Within DFT-PBEsol, ReO3-type tungstic oxide (uniaxial [001] strain of +2%) is found to have an energy relative to the unstrained cell of 9.957 meV/atom and a uniaxial stress, positive in tension of 11.60 GPa.
Within WC, tetragonal InNaO (P4/mmm, no. 123) ((001) in-plane biaxial strain of +1.2%) is found to have a computed band gap of 0.00 eV.
Within PBE+U, tetragonal YFeF6 (P4_2/m, no. 84) is found to have a formation energy of -3.51 eV/atom.
Within MACE-MPA-0 (machine-learned potential), trigonal RuNb2N3 (P-3m1, no. 164) is found to have a lowest optical phonon at the zone centre (negative if imaginary) of -204.7 cm⁻¹.
Within MACE-MPA-0 (machine-learned potential), trigonal TiVC (P3m1, no. 156) is found to have a lowest optical phonon at the zone centre (negative if imaginary) of 210.6 cm⁻¹.
trigonal W3MoCrN5 (P3m1, no. 156) (uniaxial [0001] strain of +1%) was studied in LAK, where its computed band gap equals 0.00 eV.
cubic LiRh2As (Fm-3m, no. 225) (6 GPa) was studied in DFT-r2SCAN, where its computed band gap equals 0.00 eV.
Within rigid-ion Morse (force field), rhombohedral ScAl3O6 (R3, no. 146) (uniaxial [0001] strain of +2.4%) is found to have a lowest optical phonon at the zone centre (negative if imaginary) of 221.3 cm⁻¹.
Within HSE06@PBE, trigonal InGaAlN3 (P3m1, no. 156) ((0001) in-plane biaxial strain of -0.75%) is found to have a computed smallest direct gap of 1.830 eV.
Within DFT-r2SCAN, an isolated sheet of Sb2STe2 (+2.4% in-plane biaxial strain) is found to have an electron affinity of 4.53 eV.
Within optB88-vdW, an isolated sheet of W2S3Se (remark: doubtful) is found to have an ionization energy of 6.01 eV.
monoclinic zirconium molybdate (C2/c, no. 15) (uniaxial [100] strain of +2%) was studied in SevenNet-0 (machine-learned potential), where its energy relative to the unstrained cell equals 1.150 meV/atom and its uniaxial stress, positive in tension equals 1.388 GPa.